First-principles data

InPb4Te5 [I4/mmm], (100) surface, 4.5 Å film
functional: GGA-PBEsol
remark: doubtful
density of states within about 0.2 eV of the Fermi energy: 0.133 states/eV per atom

Pd, thin film exposing the (001) face, about 10 Å thick
functional: PBE+SOC
density of states within about 0.2 eV of the Fermi energy: 1.992 states/eV per atom

TiNbCN (112̄0) [No. 156], 5.9 Å film
functional: GGA-PBEsol
density of states within about 0.2 eV of the Fermi energy: 0.562 states/eV per atom

TiSi₂ (titanium silicide), thin film exposing the (001) face, about 9 Å thick
functional: GGA-PBE
density of states within about 0.2 eV of the Fermi energy: 0.806 states/eV per atom